Calculations on gaseous FeF2(CO)2 (name: dicarbonyldifluoroiron) with ωB97X-D3(BJ) yield a r(Fe-F) (center to ligand) of 1.805 Å, a r(Fe-C) (center to ligand) of 2.180 Å, a θ(C–Fe–C) of 100 degrees, a smallest ∠(C–Fe–F) of 99 degrees, a maximum C-Fe-F angle of 101 degrees and a θ(F–Fe–F) of 148 degrees.